We ran r2SCAN + Boltzmann transport (3- and 4-phonon and isotope scattering) on diamond cubic elemental silicon (space group Fd-3m) (at 300 K within the relaxation time approximation) and found that its cutoff phonon mean free path for 10% accumulation of κ_lat is 50 nm, its cutoff phonon mean free path for 50% accumulation of κ_lat is 420 nm and its cutoff phonon mean free path for 90% accumulation of κ_lat is 14000 nm.